| formula | space group | system | functional | remark | result |
|---|---|---|---|---|---|
| HfO2 | Pca21 | Y on Hf's site, net spin 2 μB at charge +1 and 1 μB at charge 0 | DFT-HSE06 | the same atoms are lower as another defect; the host itself traps this carrier about as well | (0/+1) charge transition level above the VBM 0.46 eV; (0/+1) charge transition level below the CBM 5.63 eV |
| interstitial Rh in a-SiCN:H with 39 at.% H | - | averaged over the lowest-energy site in each cell | PBEsol on r2SCAN geometries | not checked against measurements; the glass is a bond-switching model | (-1/+1) charge transition level above the VBM 1.66 eV |
| vacancy of W in free-standing monolayer WS2 (2H) under 2% biaxial compression | - | - | DFT-HSE06 | a charge is only barely stable; such values missed their lab check | (0/+1) charge transition level above the VBM 0.00 eV; (0/+1) charge transition level below the CBM 2.55 eV; absolute (+1/0) transition level (vacuum level = 0) -6.03 eV |
| β-Si3N4 | P63/m | interstitial N, net spin 1 μB at charge -2 and 0 μB at charge -3, in a metastable form at charge -2 | DD-r2SCAN | one charge is never the lowest (negative U); an unsure charge correction | (-3/-2) charge transition level above the VBM 2.67 eV; (-3/-2) charge transition level below the CBM 4.28 eV |